Compound; System; Theory; Shortest Pd-Ir distance from the solute [Å]; Bader charge of the Pd solute [e]; Voronoi volume of the Pd solute [Å³]
Pd in fcc Ir at the Σ = 11 symmetric tilt boundary, GB plane (113), rotation axis [1-10]; most stable site, one solute atom per 0.86 nm²; r2SCAN; 2.75; 0.05; 15.4